Calculated properties

Task: estimate the DFT-r2SCAN result for orthorhombic LaYRh6B4 in Pmmm.
Answer: absorption cross section per unit volume of a small sphere in water from 400 to 700 nm 17 μm²/μm³ and absorption cross section per unit volume of a small sphere in water from 700 to 1350 nm 4.2 μm²/μm³

Task: estimate the DFT-HSE06 result for TlYCrCl6 in C2.
Answer: largest magnitude of the magnetisation integrated over one Cr-centred atomic sphere 3.46 μ_B

Task: estimate the DFT-r2SCAN result for rhombohedral RhPt4 in R-3m.
Answer: partial DOS of Rh 4d states at EF per eV and Rh atom 1.38 and partial DOS of Pt 5d states at EF per eV and Pt atom 1.16

Q: What does r²SCAN+U+rVV10 give for Rb2InTiBr6 in P21/c?
A: The heat of formation is -1.53 eV per atom.

Q: What does DFT-r2SCAN give for hexagonal Co3SnGe2 in P6/mmm (remark: metallic, and in good metals electrons carry most of the heat)?
A: The electron thermal conductivity ke at room temperature (WF law) is 82 W m⁻¹ K⁻¹, the B/G ratio is 1.69, the longitudinal wave velocity is 5.95 km s⁻¹, the shear-wave speed cs is 3.42 km s⁻¹, the mean sound velocity vm is 3.80 km s⁻¹, the θD is 466 K and the minimum lattice thermal conductivity is 1.2 W m⁻¹ K⁻¹.

Task: estimate the DFT-r2SCAN result for tetragonal Ta2Au in I4/mmm.
Answer: EFG Vzz (Ta) -1.37 ×10²¹ V/m², asymmetry parameter η of the Ta EFG tensor 0.00, magnitude of e²qQ/h at the Ta site 105 MHz and frequency of the uppermost Ta NQR line 22.5 MHz

Q: What does r²SCAN+U give for K3CeSb2O6 in P-3m1?
A: The mean atomic volume is 19.8 Å^3/atom.

Q: What does DFT-r2SCAN give for rhombohedral LuIn(BO3)2 in R-3?
A: The hole effective mass in the ab plane is 1.3 m₀ and the hole effective mass along c is 3.1 m₀.

Q: What does DFT-r2SCAN give for monoclinic RhRuTe4 in P21/c?
A: The total DOS at the Fermi energy calculated with SOC is 0.61 per eV per atom.

Q: What does DFT-r2SCAN give for orthorhombic TlBaVO4 in Pnma?
A: The a-axis electron effective mass is 2.2 m₀, the effective mass of electrons along the crystallographic b axis is 2.3 m₀ and the electron effective mass along c is 11 m₀.

Task: estimate the r²SCAN+U+rVV10 result for rhombohedral Rb3Co2Br8 in R-3m.
Answer: net magnetic moment μ 0.38 Bohr magnetons per atom

Task: estimate the DFT-r2SCAN result for orthorhombic Ta3RuRh2 in Imma.
Answer: ħω_p 5.30 eV, rms Fermi velocity ⟨v_F²⟩^(1/2) 4.56 ×10⁵ m/s, resistivity–mean free path product (ρλ) 8.90 ×10⁻¹⁶ Ω m², minimum plasma energy ħω_p 4.53 eV, max. plasma freq. 5.65 eV and figure of merit ρλ along the optimal transport axis 8.08 ×10⁻¹⁶ Ω m²

Q: What does r²SCAN shifted to the HSE06 gap give for monoclinic Pr2ZnPdO6 in P21/c (remark: 4f levels left out)?
A: The energy at which direct absorption first reaches 1 per micrometre is 3.28 eV, the theoretical blueshift of the absorption onset from the bandgap is 0.32 eV, the energy at which direct absorption first reaches 10 per micrometre is 3.58 eV, the α at 589 nm (direct transitions only) is 0.00 per μm and the theoretical maximum power conversion efficiency of a 0.5 μm thick solar cell from direct absorption is 2.6 %.

Task: estimate the DFT-r2SCAN result for Y4Ni3Ir in Pmm2.
Answer: ħω_p 3.61 eV, rms Fermi velocity ⟨v_F²⟩^(1/2) 3.74 ×10⁵ m/s, resistivity–mean free path product (ρλ) 15.3 ×10⁻¹⁶ Ω m², minimum plasma energy ħω_p 2.38 eV, max. plasma freq. 4.22 eV and figure of merit ρλ along the optimal transport axis 11.6 ×10⁻¹⁶ Ω m²

Q: What does DFT-r2SCAN give for monoclinic Mo2NiP3 in C2/m?
A: The ρλ figure of merit along the worst transport axis is 28.5 ×10⁻¹⁶ Ω m².

Task: estimate the DFT-r2SCAN result for cubic CaPd4Si12 in Im-3.
Answer: asymmetry parameter η of the Si EFG tensor 0.60

Task: estimate the DFT-r2SCAN result for tetragonal ScRh2Ge in P4/mmm.
Answer: ħω_p 4.56 eV, rms Fermi velocity ⟨v_F²⟩^(1/2) 5.92 ×10⁵ m/s, resistivity–mean free path product (ρλ) 15.2 ×10⁻¹⁶ Ω m², minimum plasma energy ħω_p 3.14 eV, max. plasma freq. 6.52 eV and figure of merit ρλ along the optimal transport axis 7.93 ×10⁻¹⁶ Ω m²

Q: What does DFT-r2SCAN give for rhombohedral CaRuPd2Ga4 in R-3m?
A: The magnitude of e²qQ/h at the Pd site is 14.8 MHz and the frequency of the uppermost Pd NQR line is 4.44 MHz.

Q: What does DFT-r2SCAN give for orthorhombic LaFe2Al8 in Pbam?
A: The heat of formation is -0.35 eV per atom.

Task: estimate the r²SCAN+U result for Ca2CuTcO6 in P21/c.
Answer: magnitude of e²qQ/h at the Cu site 76.2 MHz, frequency of the uppermost Cu NQR line 43.2 MHz, EFG Vzz (Tc) 2.64 ×10²¹ V/m², asymmetry parameter η of the Tc EFG tensor 0.99, magnitude of e²qQ/h at the Tc site 8.24 MHz and frequency of the uppermost Tc NQR line 1.26 MHz

Task: estimate the DFT-r2SCAN result for EuRh6Si4 in P-6m2.
Answer: reflectance at 450 nm 49 %, reflectance at 550 nm 55 %, reflectance at 633 nm 54 % and reflectance at 650 nm 54 %

Task: estimate the r²SCAN+rVV10 result for tetragonal Y2Fe in I4/mmm.
Answer: absorption cross section per unit volume of a small sphere in water from 400 to 700 nm 22 μm²/μm³ and absorption cross section per unit volume of a small sphere in water from 700 to 1350 nm 5.6 μm²/μm³

Q: What does DFT-r2SCAN give for cubic TaWCr2 in Fm-3m?
A: The real permittivity ε′ at 633 nm is 8.9 and the dielectric loss factor ε″ at 633 nm wavelength is 27.

Task: estimate the DFT-r2SCAN result for orthorhombic La4NiPt3 in Pmm2.
Answer: CIELAB lightness 74, a* (CIELAB colour) 0.00, colour coordinate b* 1 and chroma (C*ab) 1

Q: What does DFT-r2SCAN give for Y2GaS in Cmcm?
A: The ε2 at 0.5 eV excluding the intraband (Drude) term is 29, the ε2 at 0.75 eV excluding the intraband (Drude) term is 35, the ε2 at 1 eV excluding the intraband (Drude) term is 27, the ε2 at 1.25 eV excluding the intraband (Drude) term is 24, the ε2 at 1.5 eV excluding the intraband (Drude) term is 16 and the ε2 at 2 eV excluding the intraband (Drude) term is 9.4.

Task: estimate the DFT-r2SCAN result for tetragonal LaRuGe in P4/nmm.
Answer: wavelength of the dip in R(λ) 470 nm and reflectivity at the dip 41 %

Q: What does r²SCAN+U give for EuTl3 in P63/mmc?
A: The mean Eu spin magnetic moment including the spin polarization it induces is 7.2 μ_B.

Q: What does r²SCAN+rVV10 give for rhombohedral La8GeAs3Se4 in R-3m?
A: The absorption cross section per unit volume of a small sphere in water from 400 to 700 nm is 11 μm²/μm³ and the absorption cross section per unit volume of a small sphere in water from 700 to 1350 nm is 16 μm²/μm³.

Task: estimate the DFT-r2SCAN result for orthorhombic InGa2Sn4 in Cmmm.
Answer: partial DOS of In 5s states at EF per eV and In atom 0.14, partial DOS of In 5p states at EF per eV and In atom 0.25, partial DOS of Ga 4s states at EF per eV and Ga atom 0.066, partial DOS of Ga 4p states at EF per eV and Ga atom 0.31, partial DOS of Sn 5s states at EF per eV and Sn atom 0.069 and partial DOS of Sn 5p states at EF per eV and Sn atom 0.46

Q: What does DFT-r2SCAN give for Mg6Rh2Pt in P42/mnm?
A: The width of the photon-energy range with hyperbolic dispersion is 0.00 eV and the average interband dielectric loss factor ε″ over the 800–2500 nm band is 37.

Task: estimate the DFT-r2SCAN result for tetragonal VPd6Hg in P4/mmm.
Answer: total DOS at the Fermi energy calculated with SOC 0.62 per eV per atom

Task: estimate the r²SCAN+U result for A-site-ordered perovskite BiCu3Cr4O12.
Answer: EFG Vzz (Bi) 0.00 ×10²¹ V/m², EFG Vzz (Cu) -8.77 ×10²¹ V/m², asymmetry parameter η of the Cu EFG tensor 0.22, magnitude of e²qQ/h at the Cu site 46.7 MHz, frequency of the uppermost Cu NQR line 23.5 MHz and EFG Vzz (Cr) 4.59 ×10²¹ V/m²